formula & space group & case & method & result \\
\hline
GdBiO$_{3}$ & R$\bar{3}$, no. 148 & U: 5, valence: 3 & r²SCAN+U, with Gd³⁺ and U = 5 eV & r2SCAN+U energy of the highest occupied 4f state -5.5 eV; position of the lowest unoccupied 4f level (r2SCAN+U) 6.4 eV \\
Sc$_{4}$AgIn$_{3}$ & P4/mmm, no. 123 & - & r2SCAN & ρ$_{calc}$ 6.03 g/cm3; energy relative to the most stable decomposition products 19 meV atom⁻¹; cohesive energy of the solid 3.75 eV atom⁻¹; N(E$_{F}$) 0.61 per eV per atom \\